## bond cleavage in isolated SnCl(OH)3⁻ giving SnCl(OH)2⁻ + OH
ωB97M-V//ωB97X-D3(BJ) results
remark: not checked against measurements
fragmentation energy at 0 K: 1.84 eV